* pristine surface of amorphous InGaZnO4, surface Zn atom (bonded to 3 O, and to C of the adsorbate; 1.5 Å below the adsorbate-free surface's top heavy atom) beside intact adsorbed MgCp2, coverage 0.86 per nm²: PBEsol ΔSCF on r²SCAN+rVV10 geometries (remark: its lab check passed, but had no case like this; one small patch, and a learned potential made the glass; partly dissociated, with a bond stretched by over 18%; at best metastable, as a reacted form is lower) Zn 2p3/2 core-level shift with respect to the substrate line 0.23 eV
* hydroxylated w-ZnO(0001) with a bridging OH coverage of 5.6 nm⁻², surface Zn atom (bonded to 3 O, and to O of the adsorbate; 1.3 Å below the adsorbate-free surface's top heavy atom) beside intact adsorbed MeOH, coverage 0.92 per nm²: r²SCAN ΔSCF on r²SCAN+rVV10 geometries (remark: the slab has an unscreened polarization field; the slab's own field lowers the top's lines by roughly 0.2 eV against the substrate's; a bond of the surface opens) Zn 2p3/2 core-level shift with respect to the substrate line 0.58 eV, Zn 2p3/2 initial-state shift vs. the substrate line 0.38 eV